{"formula": "GeSi2O6", "sg": "C222, #21", "case": "+1% [100] uniaxial strain", "xc": "r2SCAN", "E_strain [meV/atom]": 0.574, "tension-positive uniaxial stress [GPa]": 1.278}
{"formula": "BaAuInAs2", "sg": "P3m1", "case": "+1.5% uniaxial strain along [0001]", "xc": "PBEsol", "E_strain [meV/atom]": 1.042, "tension-positive uniaxial stress [GPa]": 0.910}